Simulation summary

With PBE+D3(BJ), we obtain for VSn₂S₆ (No. 164) a DOS within ~0.2 eV of EF of 0.293 states/eV per atom, a spin polarization P close to the Fermi level of 85.78 % and a largest local spin magnetic moment μ_spin of 1.082 Bohr magnetons.
Calculations on CdHgSe₂ (No. 123) (initially P4/mmm) with DFT-PBEsol yield a DOS within ~0.2 eV of EF of 0.331 states/eV per atom and an average electron speed at the Fermi level of 6.036 10⁵ m/s.